Computed values

[r²SCAN+rVV10] clean NiSi(010) slab (Miller indices referred to the Pnma cell with b shortest), Ru atom (bonded to H and 6 C, and to 2 Si and Ni of the surface) of intact adsorbed Ru(EtCp)2, surface coverage 0.44 nm⁻² (remark: the thin slab distorts; the surface is metastable, as it has a lower form; partly dissociated, with a bond stretched by over 18%): d(Ru–H) = 1.83 Å, Ru-C bond length (min) = 2.21 Å, largest bond length d(Ru–C) = 2.32 Å, shortest Ru–Si bond length to the surface = 2.34 Å, longest Ru–Si bond length to the surface = 2.42 Å, distance from adsorbate Ru to the bonded surface Ni atom = 2.95 Å